regular Si-O bond near the interface of SiO2 on Si0.5Ge0.5(001) strained to Si, 0.6 Å into the Si0.5Ge0.5 from interface 1, total charge 0, reaction: Si-O + H2 → Si-H + H-O / RPBE (remark: one path at one site in one model; not checked against measurements) / reverse barrier 0.62 eV
α-Al₂O₃ (space group R3̄c), N atom occupying an O lattice site, in the q = +3 charge state / r2SCAN (remark: such values missed their lab check) / initial-state O 1s binding-energy shift from the perfect crystal (one atom 1.8 Å from the defect's centre) 4.20 eV / initial-state O 1s binding-energy shift from the perfect crystal (one atom 2.0 Å from the defect's centre) 4.23 eV / initial-state O 1s binding-energy shift from the perfect crystal (one atom 2.6 Å from the defect's centre, the lower in value of 2 sorts there) 1.44 eV / initial-state O 1s binding-energy shift from the perfect crystal (one atom 2.6 Å from the defect's centre, the higher in value of 2 sorts there) 1.50 eV / initial-state O 1s binding-energy shift from the perfect crystal (one atom 2.7 Å from the defect's centre, the lower in value of 2 sorts there) 0.91 eV / initial-state O 1s binding-energy shift from the perfect crystal (one atom 2.7 Å from the defect's centre, the higher in value of 2 sorts there) 1.04 eV
free-standing monolayer 2H-WS2 / r²SCAN+rVV10 with spin–orbit coupling (remark: such values missed their lab check) / valence band maximum relative to the vacuum level -5.72 eV
w-Al₀.₆₇Sc₀.₃₃N:La with La at 16.7% of cation sites, (0001) growth plane, 0% biaxial strain, disorder represented by a single quasi-random Al₂₄Sc₁₆La₈N₄₈ supercell / r²SCAN+rVV10 / mean Born effective charge of Al (perpendicular to c) 2.68 e / mean Born effective charge of Al (along c) 2.70 e / mean Born effective charge of Sc (perpendicular to c) 3.08 e / mean Born effective charge of Sc (along c) 3.39 e / mean Born effective charge of La (perpendicular to c) 3.91 e / mean Born effective charge of La (along c) 3.89 e
gaseous (hexafluoroacetylacetonato)(vinyltrimethylsilane)copper (Cu(hfac)(vtms)), C atom (bonded to 3 F and C; one of 2 alike), free molecule / r²SCAN ΔSCF on r²SCAN+rVV10 geometries (remark: its lab check passed, but lacked some of these elements) / core-level C 1s binding energy (from the vacuum level, calibrated to one measured line) 298.12 eV / core-level C 1s binding-energy shift (relative to C bonded to 4 H in gaseous CH4) 7.28 eV / initial-state part of the C 1s shift (relative to C bonded to 4 H in gaseous CH4) 7.79 eV / final-state (screening) part of the C 1s shift (relative to C bonded to 4 H in gaseous CH4) -0.51 eV
clean Ru(0001) surface, RuO4 adsorbed on a full inhibitor layer of benzotriazole (bound by benzotriazole → C6H5N3*; 1.9 per nm²), less one molecule per cell,, A = 1.57 nm², P = 10 Pa / transition-state theory on rev-vdW-DF2//r²SCAN+rVV10 (remark: not checked against measurements; its electronic state is in doubt; with estimated vibrations) / log10 of the equilibrium fractional coverage by the intact molecule, ignoring reactions (250 °C) 0.0
a-InGaZnO (In:Ga:Zn = 5:1:6), O atom (bonded to 3 In and 2 Zn; to 3 In and 1 Zn without the defect; 2.42 Å from the defect) at an O vacancy holding one H (charge -1; as H on metal; the missing O was bonded to 1 In and 3 Zn; nearest metals Zn at 1.6 Å, Zn at 1.8 Å, In at 2.0 Å, Zn at 2.2 Å and Zn at 3.1 Å) / r2SCAN (remark: such values missed their lab check; a learned potential made the glass; it may ionize in a larger cell; metals trap two of the electrons, and in HSE06 such forms are almost never as stable as charge +1) / quadrupole coupling C_Q of ¹⁷O -1.66 MHz / field-gradient asymmetry η 0.68
an adlayer of SiH on Si-terminated Mo3Si(110), 1.35 nm² cell / rev-vdW-DF2 / work function (8.9 per nm²) 4.38 eV / mean Bader charge per adsorbate (8.9 per nm²) -0.04 e / work function (11.8 per nm²) 4.62 eV / mean Bader charge per adsorbate (11.8 per nm²) -0.03 e / work function (13.3 per nm²) 4.59 eV / mean Bader charge per adsorbate (13.3 per nm²) -0.03 e
amorphous Ga-Zn mixed oxide with a molar Ga-to-Zn ratio of 5:1, Ga atom (neighbours O at 1.83, 1.84, 1.85 and 1.86 Å; nearest metal Ga at 3.05 Å; 2.5 Å from the defect) at interstitial H (charge +1; as a hydroxyl; nearest metals Ga at 2.3 Å, Ga at 2.4 Å, Ga at 2.5 Å, Ga at 2.5 Å and Ga at 3.1 Å) / HSE06 on r²SCAN geometries (remark: such values missed their lab check; a learned potential made the glass) / quadrupole coupling C_Q of ⁷¹Ga 20.9 MHz / field-gradient asymmetry η 0.33
O interstitial at the asymmetric Σ75 (3 4̄ 0)/(2 1̄1 10) grain boundary in fcc Ir (misorientation 52.2°), ML-potential energy ranking 3 of 132 (1 = lowest energy), solute loading 0.9 atoms per nm² / RPBE (remark: not checked against measurements) / segregation energy from its most stable site in bulk Ir (negative if bound) -1.53 eV
electron attachment to an isolated C₂HF₅ molecule with dissociation into neutral CF₃ and the CHF₂⁻ anion, parent molecule: pentafluoroethane / r²SCAN-D4//ωB97X-D3(BJ) (remark: not checked against measurements) / thermochemical threshold energy at 0 K 3.25 eV
bare silicon (001) wafer surface, 2×1 reconstructed, reaction SbH3(g) → SbH2* + H* (dissociative adsorption; SbH2 goes to the Si atom and H to the Ge atom) at the two atoms of one dimer (bare Si and bare Ge), lateral cell area of 2.36 nm² / transition-state theory on rev-vdW-DF2//r²SCAN+rVV10 (remark: r2SCAN+rVV10 missed its lab check on barriers; a lower path may exist) / log10 of the rate constant of crossing the barrier in s⁻¹ (from the adsorbed state, 800 °C) 9.7 / log10 of the rate constant of crossing the barrier in s⁻¹ (from the adsorbed state, 1000 °C) 10.1